DD-r²SCAN predicts that Mg on Hf's site next to interstitial H in HfZrO4 (space group Pc) (net spin 1 μB at charge -2 and 0 μB at charge -3) (remark: one charge is never the lowest (negative U); a lower electronic state was found; the pair isn't bound at some charges; one vibration describes it poorly; the carrier changes its orbital on the way; such barriers missed their lab check, and real ones can be far lower) has a Marcus capture barrier (electron capture at charge -2) of 0.00 eV.
r²SCAN on r²SCAN+rVV10 geometries predicts that a Cl atom (bonded to Mo; one of 3 alike) of intact adsorbed MoCl5 on α-cristobalite SiO2(101) with OSiMe3 and OH coverages of 2.4 and 2.4 nm⁻² (adsorption density 0.61 nm⁻²) (remark: one of several forms of this termination) has a Bader charge of Cl (ground state) of -0.41 e and a range of the initial-state Cl 2p3/2 shifts over the like atoms (highest less lowest) of 0.15 eV.
transition-state theory with Eckart tunneling on ωB97M-V//ωB97X-D3(BJ) predicts that the protonolysis reaction Al(CH3)(NH2)2(g) + NH3(g) → Al(NH2)3(g) + CH4(g) (remark: this method missed its lab check on rates) has a log10 of the reaction probability per collision (100 °C, high-pressure limit) of -11.0, a log10 of the reaction probability per collision (200 °C, high-pressure limit) of -9.7, a log10 of the reaction probability per collision (300 °C, high-pressure limit) of -8.7 and a log10 of the reaction probability per collision (400 °C, high-pressure limit) of -8.0.
r²SCAN+rVV10 predicts that polar orthorhombic (Pca21) ZrO2 with N on 3.12% of the anion sites and compensating vacancies on 1.56% of the O sites ((001) thin film, ε_biaxial = +2%, Zr32O61N2 supercell, coherent switching by interchange of the polar and spacer layers) (remark: not checked against measurements; the path passes a structure below both polar states) has a switching barrier of 28.1 meV per formula unit.